Simulation summary

half-Heusler TaFeSb, biaxially strained by +1% in the (001) plane, cell otherwise fixed by GGA-PBEsol (remark: without LO-TO splitting) => highest Γ-point phonon frequency 269 cm^-1
Si3C2Ge [Cmc21], at 16 GPa by GGA-PBEsol => cell volume per atom 11.9 Å³ per atom